First-principles data

HSE06//r2SCAN+rVV10 gives the removal of one surface atom as SiH4(g) on Si(111)-H surface with 1.7 nm⁻² of additional adsorbed H on top of one H per top Si atom (1.15 nm² cell) (remark: not checked against measurements; a rebuilt layer, which a real surface needn't reach; an upper bound) a removal energy (at the easiest site found, with any ligands taken from the surface) of 3.78 eV.
RPBE//r2SCAN+rVV10 predicts that the removal of one surface atom as H2O(g) on HF/Y2O3(111) (bixbyite phase, coverage 9.3 nm⁻², clean starting surface) (1.94 nm² cell) (remark: not checked against measurements; a rebuilt layer, which a real surface needn't reach; an upper bound) has a removal energy (at the easiest site found, with any ligands taken from the surface) of 0.57 eV.
r2SCAN+rVV10 gives the removal of one surface atom as CuH(g) on H-covered Cu(110) at a coverage of 2.8 H atoms/nm², starting from the clean surface (0.72 nm² cell) (remark: not checked against measurements; an upper bound) a removal energy (at the easiest site found, with any ligands taken from the surface) of 4.10 eV.
r2SCAN+rVV10 predicts that the removal of one surface atom as H2O(g) on initially bare amorphous HfO2 surface at an adsorbed HF coverage of 7.5 nm⁻² (1.20 nm² cell) (remark: not checked against measurements; a rebuilt layer, which a real surface needn't reach; an upper bound; one patch of a glass that a learned potential made) has a removal energy (at the easiest site found, with any ligands taken from the surface) of 1.33 eV.
RPBE//r2SCAN+rVV10 predicts that the removal of one surface atom as MoO3(g) on single layer of MoS2 in which 8.6 S per nm² have been exchanged for O (1.40 nm² cell) (remark: not checked against measurements; an upper bound; its electronic state is in doubt) has a removal energy (at the easiest site found, with any ligands taken from the surface) of 8.53 eV.
HSE06//r2SCAN+rVV10 predicts that the removal of one surface atom as CO2(g) on 4H-SiC(0001), with one H on each top Si atom, after adsorbing 6.1 O per nm² (0.98 nm² cell) (remark: not checked against measurements; a rebuilt layer, which a real surface needn't reach; an upper bound; on the hexagonally stacked one of this polytype's two terraces; this coverage is unstable against its neighbours, or a lower structure was missed) has a removal energy (at the easiest site found, with any ligands taken from the surface) of 7.14 eV.
rev-vdW-DF2//r2SCAN+rVV10 predicts that the removal of one surface atom as AlF3(g) on F-covered Al(111) at a coverage of 21.8 F atoms/nm², starting from the clean surface (0.83 nm² cell) (remark: not checked against measurements; a rebuilt layer, which a real surface needn't reach; an upper bound) has a removal energy (at the easiest site found, with any ligands taken from the surface) of 3.01 eV.
r2SCAN+rVV10 predicts that the removal of one surface atom as GeH2(g) on (100)-(2×1) Si0.5Ge0.5 with a single H on each dimer atom, having adsorbed 3.3 HF per nm² (1.23 nm² cell) (remark: not checked against measurements; a rebuilt layer, which a real surface needn't reach; an upper bound; one random arrangement of the alloy) has a removal energy (at the easiest site found, with any ligands taken from the surface) of 3.16 eV.